Calculated properties

Task: estimate the transition-state theory on HSE06-D3(BJ)//r²SCAN+rVV10 result for the etch step (*O)3SiF + HF(g) + HF(g) → (*O)2SiF2 + *OH + HF(g) (HF breaking the Si-O back bond, with a second HF as the proton's relay) on α-cristobalite SiO2(101) with a single-silanol density of 4.9 × 10^14 cm⁻² (surface unit cell of 1.63 nm²) (remark: r2SCAN+rVV10 missed its lab check on barriers).
Answer: log10 of the rate constant of crossing the barrier in s⁻¹ (from the adsorbed state, 25 °C) -13.4, log10 of the rate constant of crossing the barrier in s⁻¹ (from the adsorbed state, 250 °C) -2.5 and log10 of the rate constant of crossing the barrier in s⁻¹ (from the adsorbed state, 600 °C) 3.2